First-principles data

[r2SCAN] tetragonal Ag2Sc3Zn (P4/mmm): nearest-neighbour Sc–Zn distance = 2.89 Å, nearest-neighbour Sc–Ag distance = 2.94 Å
[r2SCAN+rVV10] rhombohedral Br8CsHgIn2 (R-3): nearest-neighbour In–Br distance = 2.52 Å, nearest-neighbour Hg–Br distance = 3.08 Å, nearest-neighbour Cs–Br distance = 3.82 Å
[r2SCAN] cubic InO6RhSr2 (Fm-3m): nearest-neighbour Rh–O distance = 1.94 Å, nearest-neighbour In–O distance = 2.09 Å, nearest-neighbour Sr–O distance = 2.85 Å
[r2SCAN] monoclinic Mg2PtSi2 (C2/m): distance between nearest silicon atoms = 2.36 Å, nearest-neighbour Pt–Si distance = 2.41 Å, nearest-neighbour Mg–Si distance = 2.72 Å, nearest-neighbour Mg–Pt distance = 2.75 Å